Simulation summary

## diamond cubic Si (space group Fd-3m), B on Si's site next to Bi on Si's site, charge 0, C3v symmetry
RPBE at r²SCAN's lattice results
mean B–Si distance over 3 neighbors of the defect B atom in a 64-site cell with one k-point: 2.062 Å

## 4H-SiC (space group P63mc), B on C's site next to F on C's site, 4H polytype, charge +2, Cs symmetry
PBEsol at r²SCAN's lattice results
⟨d(B–Si)⟩ over 3 Si neighbors of the defect B: 1.891 Å
d(F–Si) at the defect: 1.899 Å